Calculated properties

compound & symmetry & functional & volume per atom [Å³ per atom] \\
\hline
BaEuO₂ & Fd3̄m, No. 227 & PBE & 18.6 \\
K₂HgSn & Cmcm, No. 63 & r²SCAN+rVV10 & 36.5 \\